DFT results

[DFT-PBEsol] tetragonal Sc₁₀CuAu (No. 139): bulk modulus = 62 GPa
[DFT-PBEsol] cubic ordered Ba₀.₅Sr₀.₂₅Ca₀.₂₅ (No. 216): Drude plasma energy (mean over directions) = 1.740 eV, resistivity times mean free path, ρλ (mean over directions) = 40.52 10⁻¹⁶ Ω m², Poisson's ratio (Hill average) = 0.250